Calculated properties

We ran DFT (r2SCAN) on Sm₉Ga₄ (space group No. 87) and found that its ⟨ε2^inter⟩ (λ = 800–2500 nm) is 32.6, its mean absorption cross section per unit volume of a small sphere in water at wavelengths from 700 to 1350 nm is 4.7 μm² per μm³ and its mean absorption cross section per unit volume of a small sphere in water at wavelengths from 400 to 700 nm is 15.1 μm² per μm³.

We ran hybrid DFT (HSE06) on GdRhTe (space group No. 216) and found that its calculated lowest direct bandgap is 0.97 eV.